Computed values

InZr2Mg (space group #69)
functional: DFT-r2SCAN
mean distance from In to its 12 nearest neighbours: 3.137 Å